Computed values

formula, space group, system, theory, remark, result
FeSi-type OsSi, P213, (111) surface, r2SCAN, may be polar, surface energy 2.54 J/m2
Li4AsCl, "I41/a, No. 88", -, r2SCAN, -, net magnetic moment μ 0.00 μ_B/atom
"GaAs, doped with 10^18.16 cm⁻³ Be, grown at 400 °C with anion share 0.55", -, -, r2SCAN, an upper limit, compensating charge density (log10 of the value in cm⁻³) 12
Y-Ir-Sn compound YIrSn, "P-62m, No. 189", -, r2SCAN, -, net magnetic moment μ 0.00 μ_B/atom
lutetium cadmium selenide (Lu2CdSe4), "Fd-3m, No. 227", -, r2SCAN+rVV10, -, ΔHf -1.71 eV per atom
Si2(CN2)N2, "Aea2, No. 41", compare: mixture, BEEF-vdW against the same mixture, -, formation energy from competing phases (BEEF-vdW) 101 meV per atom
cesium carbide (Cs5C8), "R-3m, No. 166", -, r2SCAN+rVV10, -, V/N 40.5 A^3/atom
lutetium mercury sulfide (Lu2HgS4), "Fd-3m, No. 227", (100) surface, r2SCAN+rVV10, -, surface energy 0.73 J/m2
Au film grown at 318 K and 0.05 ML/s on the Pd(100) substrate strained by −2%, -, -, PBE barriers and bonds in kinetic Monte Carlo, -, log₁₀ of the island number density in cm⁻² 12.47; bare area fraction of the seed at θ = 1 ML 3.01 %
distrontium cerate, "Pbam, No. 55", -, r2SCAN, -, ΔHf -3.33 eV per atom
BaHo2BeO5, P4/mbm, -, r2SCAN, -, incompressibility 161 GPa
BaNi2B2C, I4/mmm, -, r2SCAN, -, net magnetic moment μ 0.02 μ_B/atom